{"formula": "low-density amorphous InGaZnO4 (5.24 g/cm³)", "case": "O atom (bonded to 2 In and 1 Zn; 3.93 Å from the defect) at interstitial H (charge -1; as H on metal; nearest metals Ga at 1.6 Å, Zn at 2.4 Å, Zn at 2.4 Å, Zn at 2.8 Å and In at 3.0 Å)", "xc": "HSE06 on r2SCAN geometries", "remark": "such values missed their lab check; a learned potential made the glass; usually not the lowest form at this charge", "quadrupole coupling C_Q of ¹⁷O [MHz]": 5.84}
{"formula": "t-KNbO3, 180° domain wall, (100) wall plane", "case": "under -1% biaxial strain in the plane normal to the polar axis", "xc": "HSE06 on r2SCAN+rVV10 geometries", "remark": "not checked against measurements", "calculated band gap (of a single domain, on the supercell's k-mesh) [eV]": 3.00, "calculated band gap (with the walls, on the supercell's k-mesh) [eV]": 2.99, "valence band edge relative to a single domain's [eV]": 0.00, "conduction band edge relative to a single domain's [eV]": -0.01}
{"formula": "Si at the Σ13 (510)[001] symmetric tilt grain boundary in bcc Mo", "case": "one solute atom per 0.76 nm²", "xc": "PBEsol", "remark": "the same calculation in r2SCAN missed its lab check", "segregation energy from a substitutional site in bulk Mo (negative if bound) (most stable site) [eV]": -0.88}
{"formula": "the reaction CH3N(CH)CH3* + O* → CH3N(C)CH3* + OH* on Ru(0001)", "xc": "r2SCAN+rVV10//rev-vdW-DF2", "remark": "not checked against measurements", "reaction energy (each species adsorbed separately) [eV]": 0.04}
{"formula": "adsorbed TiI2 + adsorbed H → adsorbed TiI + adsorbed HI on Al-terminated Al3Ti(110)", "xc": "harmonic transition-state theory on r2SCAN+rVV10//rev-vdW-DF2", "remark": "the same calculation in rev-vdW-DF2 missed its lab check on barriers; only an estimate, as no saddle converged", "log10 of the forward rate constant in s⁻¹ (200 °C, per site at unit coverages)": -8.8, "log10 of the forward rate constant in s⁻¹ (300 °C, per site at unit coverages)": -5.0, "log10 of the forward rate constant in s⁻¹ (400 °C, per site at unit coverages)": -2.3, "log10 of the backward rate constant in s⁻¹ (300 °C, per site at unit coverages)": 12.0}
{"formula": "amorphous SiO2 with 4.1 OH per nm²", "case": "tetrakis(dimethylamido)zirconium adsorbed on a full inhibitor layer of (dimethylamino)trimethylsilane (bound by SiMe3(NMe2) + H* → SiC3H9* + C2H7N; 2.8 per nm²), less one molecule per cell,, 1.45 nm² cell", "xc": "transition-state theory on optB88-vdW//r2SCAN+rVV10", "remark": "not checked against measurements; one patch of a glass that a learned potential made; the slab has a lower form; with estimated vibrations", "Arrhenius activation energy of molecular desorption (250 °C) [eV]": 0.93, "log10 of the rate constant of molecular desorption in s⁻¹ (150 °C)": 7.9, "log10 of the rate constant of molecular desorption in s⁻¹ (250 °C)": 10.0, "log10 of the rate constant of molecular desorption in s⁻¹ (350 °C)": 11.4}
{"formula": "diamond cubic Si", "sg": "Fd-3m", "case": "interstitial Fe next to interstitial H, charge +2, Cs symmetry", "xc": "PBEsol at r2SCAN's lattice", "remark": "further local modes may be missing", "mean distance from H to 2 Si neighbours (for the defect's H, 64-site cell, one k-point) [Å]": 1.612}
{"formula": "the gas-phase reaction Si(NHtBu)(NMe2)3 → Si(NMe2)3 + NHtBu", "xc": "a collision-limit estimate on ωB97M-V//PBE0-D3(BJ)", "remark": "not checked against measurements", "log10 of an upper bound on the high-pressure rate constant in s⁻¹ (200 °C)": -27.9, "log10 of an upper bound on the high-pressure rate constant in s⁻¹ (300 °C)": -19.3, "log10 of an upper bound on the high-pressure rate constant in s⁻¹ (400 °C)": -13.3}
{"formula": "amorphous Al2O3 with 7.2 OH per 100 Å² of surface", "case": "reaction Mo(CO)6 → Mo(CO)5* + CO at a full inhibitor layer of benzenethiol (bound by PhSH + OH* → C6H5S* + H2O; 2.7 per nm²), less one molecule per cell,, 1.11 nm² supercell", "xc": "r2SCAN+rVV10", "remark": "one patch of a glass that a learned potential made; the slab has a lower form", "reacting Mo-O distance at the transition state [Å]": 2.86, "reacting Mo-C distance at the transition state [Å]": 2.85}
{"formula": "H2PO4⁻-mediated Ge–O cleavage of Ge(OH)3-OSiH3, a cluster model of oxidized SiGe, in aqueous solution", "case": "3 additional explicit H₂O, etchant at 1 mol L⁻¹, associative reaction path", "xc": "r2SCAN-D4/SMD//B3LYP-D4", "remark": "this method missed its lab check", "Gibbs energy of the reactant complex relative to the separated reactants (25 °C) [kJ/mol]": -2.6, "Gibbs energy of the first transition state relative to the separated reactants (Ge-O forms, 25 °C) [kJ/mol]": 18.6, "Gibbs energy of the intermediate relative to the separated reactants (adduct, 25 °C) [kJ/mol]": 2.4, "Gibbs energy of the second transition state relative to the separated reactants (Ge-O breaks and H transfer, 25 °C) [kJ/mol]": 20.0, "Gibbs energy of the product complex relative to the separated reactants (25 °C) [kJ/mol]": 4.7}
{"formula": "baddeleyite-type HfO2", "case": "interstitial Ru (Ru_i), charge -1, spin 1/2, about C1 symmetry, nucleus: Ru with 4 O at 2.04 to 2.28 Å and 5 Hf at 2.59 to 2.76 Å, part of the defect and with the most spin", "xc": "PBEsol on HSE06 geometries", "remark": "not checked against measurements; this charge is never the stable one", "quadrupole coupling eQVzz/h of ¹⁰¹Ru [MHz]": 188}
{"formula": "gaseous TiCl3(NHtBu)", "xc": "PBE0-D3(BJ)", "shortest Ti-Cl distance (centre to ligand) [Å]": 2.188, "longest Ti-Cl distance (centre to ligand) [Å]": 2.200, "Ti-N distance (centre to ligand) [Å]": 1.828, "intrinsic atomic orbital charge on the central Ti [e]": 1.24, "Bader charge on the central Ti [e]": 2.08}
{"formula": "nickel silicide (NiSi)", "sg": "Pnma", "case": "freestanding 0.67 nm thick membrane with (010) surface orientation, made, 4 layers of atoms, upper face decorated with ordered fluorine adatoms (3.5 nm⁻²), J ∥ [100], T = 300 K", "xc": "PBEsol on rescaled r2SCAN geometries", "remark": "not checked against measurements", "ballistic conductance per width [G₀/nm]": 4.61, "ballistic conductance per cross-sectional area [×10¹⁵ S/m²]": 0.537, "ratio to the bulk's ballistic conductance per area": 0.821, "ratio to the bulk's conductivity (at the same constant relaxation time)": 0.496, "ratio to the clean film's ballistic conductance (along the same crystal direction)": 0.779}